Simulation summary

Measurements on Bi4Ti3O12 (phase not stated) find a band gap of 2.9 eV (photocatalyst sample) and a density of 7.8 g/cm³ (single crystal, pycnometric). Within HSE06, bismuth titanate [Cc, No. 9] is found to have a computed least direct gap of 3.92 eV, a computed band gap with spin-orbit coupling of 3.34 eV, a density of 7.92 g/cm³ and an energy above competing phases of 4 meV/atom.

InZn2AgTe4 [Pm, No. 6] was studied in HSE06, where its computed least direct gap equals 0.90 eV and its computed band gap with spin-orbit coupling equals 0.78 eV.